Within MACE-MPA-0 (machine-learned potential), InAlAsSb (space group Pmm2) (+2.4% uniaxial strain along [010]) is found to have a lowest optical phonon at the zone centre (negative if imaginary) of 40.04 cm⁻¹. Within DD-r2SCANH+SOC, AlGeTe3 (space group P-31m) (on the lattice of AlSiTe3) is found to have a calculated band gap of 1.39 eV. ordered Mg0.25Hg0.75Se (space group P-43m, #215) was studied in TM, where its energy of mixing from MgSe and HgSe in the F-43m structure equals 9.521 meV/atom. Pt8NiPd (space group P4/m) was studied in HSEsol, where its net magnetic moment equals 0.54 μB/atom. NbGaN2 (space group P3m1) was studied in HSE06, where its volume equals 12.4 Å³/atom. Al1 As2 In3 N2 (space group R3m, #160) was studied in r2SCAN, where its lowest optical phonon at the zone centre (negative if imaginary) equals 44.48 cm⁻¹. Within HSE06, B2 K1 Nb1 O6 (space group R-3, #148) is found to have a calculated band gap of 4.33 eV. Au1 Ca2 Sn1 (space group P4/mmm, #123) was studied in r2SCAN+SOC, where its formation energy equals -0.77 eV/atom. Within HSE06, C2 Cd1 S1 Sc4 (space group P-6m2, #187) (on the lattice of MgSc4C2S) is found to have a calculated band gap of 0.00 eV. Within r2SCAN, I4 In1 Na1 Rb2 (space group P2/m, #10) (-1.5% biaxial strain in the (100) plane) is found to have a lowest optical phonon at the zone centre (negative if imaginary) of 24.69 cm⁻¹, a mean electronic relative permittivity of 3.431 and a long-wavelength refractive index (mean over directions) of 1.852. In4 Sr1 (space group I4/mmm, #139) was studied in PBEsol (remark: without LO-TO splitting), where its highest zone-center phonon frequency equals 179 cm-1. Ag3 F1 H2 (space group Immm, #71) (at 1.5 GPa) was studied in HSEsol+SOC, where its calculated band gap equals 0.00 eV.